crystal	case	functional	remark	0 K bond dissociation energy [eV]
the gas-phase dissociation [NbCl5]2 → NbCl5 + NbCl5	-	B2GP-PLYP-D3(BJ)//ωB97X-D3(BJ)	not checked against measurements	0.86
gas-phase dissociation WEtCl5 → WCl5 + C2H5	-	PBE0-D3(BJ)//ωB97X-D3(BJ)	not checked against measurements	0.91
gas-phase dissociation B(CH2tBu)Cl2 → BCl2 + CH2tBu	-	B2GP-PLYP-D3(BJ)//ωB97X-D3(BJ)	not checked against measurements	4.33
reaction VF(g) → V(g) + F(g)	-	PBE0-D3(BJ)//ωB97X-D3(BJ)	not checked against measurements; a ground state's spin is unsure	5.92
vapor-phase elimination of atomic O from MoO<sub>2</sub>(NH<sub>2</sub>) to give MoO(NH<sub>2</sub>)	-	CCSD(T)//ωB97X-D3(BJ)	not checked against measurements; some of this molecule's thresholds have a large triples correction	6.68
removal of CO from gaseous Mn(CO)<sub>2</sub> to leave Mn(CO)	-	r2SCAN-D4//ωB97X-D3(BJ)	not checked against measurements; a ligand is only loosely held, with no true bond	2.10
gas-phase dissociation GeMe3(OMe) → GeMe2(OMe) + CH3	-	ωB97M-V//ωB97X-D3(BJ)	not checked against measurements	3.41
removal of NH<sub>3</sub> from gaseous HfF<sub>3</sub>(NH<sub>3</sub>) to leave HfF<sub>3</sub>	-	B2GP-PLYP-D3(BJ)//ωB97X-D3(BJ)	not checked against measurements	0.92
gas-phase dissociation TiCl4(OMe2) → TiCl4 + Me2O	-	B2GP-PLYP-D3(BJ)//ωB97X-D3(BJ)	not checked against measurements	0.44
the gas-phase dissociation GeH2Br → GeHBr + H	-	r2SCAN-D4//ωB97X-D3(BJ)	not checked against measurements	2.04
removal of OH from gaseous Os(OH)<sub>3</sub> to leave Os(OH)<sub>2</sub>	-	CCSD(T)//ωB97X-D3(BJ)	not checked against measurements; includes a large, rough spin-orbit shift; a ground state's spin is unsure	3.45
the gas-phase dissociation Hdmpd → (CH3)2CCHC(CH2)2 + H	parent molecule: 2,4-dimethyl-1,3-pentadiene	PBE0-D3(BJ)//ωB97X-D3(BJ)	not checked against measurements	3.60
the gas-phase dissociation TeH(CF3) → TeH + CF3	-	PBE0-D3(BJ)//ωB97X-D3(BJ)	not checked against measurements	2.08
the gas-phase dissociation ZnMe2(OMe2) → ZnMe(OMe2) + CH3	-	r2SCAN-D4//ωB97X-D3(BJ)	not checked against measurements	2.97
the gas-phase dissociation SiMe2I → SiMe2 + I	-	PBE0-D3(BJ)//ωB97X-D3(BJ)	not checked against measurements	2.60
removal of NC<sub>4</sub>H<sub>8</sub> from gaseous ZrCl<sub>3</sub>(NC<sub>4</sub>H<sub>8</sub>) to leave ZrCl<sub>3</sub>	ligand: pyrrolidino	ωB97M-V//ωB97X-D3(BJ)	not checked against measurements	3.79
vapor-phase elimination of atomic O from HCOF to give CHF	-	CCSD(T)//ωB97X-D3(BJ)	not checked against measurements	7.91
gas-phase dissociation SnMe3(OiPr) → SnMe2(OiPr) + CH3	-	PBE0-D3(BJ)//ωB97X-D3(BJ)	not checked against measurements	2.82
removal of C<sub>2</sub>H<sub>4</sub> from gaseous GeH<sub>2</sub>(C<sub>2</sub>H<sub>4</sub>) to leave GeH<sub>2</sub>	-	CCSD(T)//ωB97X-D3(BJ)	not checked against measurements	0.70
the gas-phase dissociation Te(OH)(OiPr) → Te(OH) + OiPr	-	B2GP-PLYP-D3(BJ)//ωB97X-D3(BJ)	not checked against measurements	2.49
gas-phase dissociation Me2SO → CH3S(O)CH2 + H	parent molecule: dimethyl sulfoxide	PBE0-D3(BJ)//ωB97X-D3(BJ)	not checked against measurements	4.15
gas-phase dissociation SiMeCl → SiCl + CH3	-	PBE0-D3(BJ)//ωB97X-D3(BJ)	not checked against measurements	3.04
reaction PbO(g) → Pb(g) + O(g)	-	CCSD(T)//ωB97X-D3(BJ)	not checked against measurements; some of this molecule's thresholds have a large triples correction; an atom's spin-orbit lowering may be too small	4.20
gas-phase dissociation SnEt3Cl → SnEt3 + Cl	-	r2SCAN-D4//ωB97X-D3(BJ)	not checked against measurements	4.22
gas-phase dissociation SiH(OEt)2 → Si(OEt)2 + H	-	ωB97M-V//ωB97X-D3(BJ)	not checked against measurements	1.56
the gas-phase dissociation ZnF(OH) → Zn(OH) + F	-	CCSD(T)//ωB97X-D3(BJ)	not checked against measurements	5.38
the gas-phase dissociation RhCp(C2H4)(CO) → RhCp(CO) + C2H4	-	ωB97M-V//ωB97X-D3(BJ)	not checked against measurements; a ground state's spin is unsure	1.89
the gas-phase dissociation Al(CF3)Cl2 → Al(CF3)Cl + Cl	-	ωB97M-V//ωB97X-D3(BJ)	not checked against measurements	5.05
the gas-phase dissociation Rh(NH2) → Rh + NH2	-	ωB97M-V//ωB97X-D3(BJ)	not checked against measurements; a ground state's spin is unsure; an atom's spin-orbit lowering may be too small	2.74
vapor-phase elimination of atomic I from SnCl<sub>3</sub>I to give SnCl<sub>3</sub>	-	ωB97M-V//ωB97X-D3(BJ)	not checked against measurements	2.34
the gas-phase dissociation ZrClBr → ZrBr + Cl	-	B2GP-PLYP-D3(BJ)//ωB97X-D3(BJ)	not checked against measurements; a ground state's spin is unsure	5.42
gas-phase dissociation Mo(allyl)(CO)2 → Mo(CO)2 + allyl	-	PBE0-D3(BJ)//ωB97X-D3(BJ)	not checked against measurements; a ground state's spin is unsure	2.92